DFT results

1. CsF6TiTl in P3m1, no. 156, uniaxial strain ∥ [11-20]: -3%: PBE0 calculated E_gap 5.98 eV
2. O4SiTi in Cmmm, no. 65, +1% isotropic strain within the (001) plane: PBE calculated E_gap 1.09 eV
3. As2Cu3I2Ta in Cmm2, no. 35: PBEsol calculated E_gap 0.42 eV
4. ordered Mg0.5Cd0.25Zn0.25Se in Pm, no. 6, uniaxial strain ∥ [100]: -1%: PBE0@PBE calculated E_gap 3.17 eV
5. rock-salt AsLa in Fm-3m, no. 225, -2% isotropic strain within the (001) plane: r²SCAN calculated E_gap 0.00 eV
6. PbSe, 2D slab: PBEsol calculated E_gap 1.11 eV
7. BiFeTe2Zr2 in P-4m2, no. 115, +3% biaxial (001) strain at constant perpendicular cell length: PBEsol calculated E_gap 0.00 eV
8. O4PbSn3, 2D slab, in-plane uniaxial ε = -1.6%, ⊥ shortest lattice translation: HSE06@PBE calculated E_gap 3.61 eV
9. YPaO4 in I41/amd, +4.5% biaxial strain in the (001) plane: r²SCAN calculated E_gap 2.82 eV
10. BaZrNi10 in P6/mmm, -2% biaxial strain in the (0001) plane: PBE calculated E_gap 0.00 eV
11. B2CoCr in Pmn2_1, no. 31: LDA calculated E_gap 0.00 eV
12. ordered InAl0.5Ga0.5O3 in R3, no. 146: PBE+D3 calculated E_gap 2.10 eV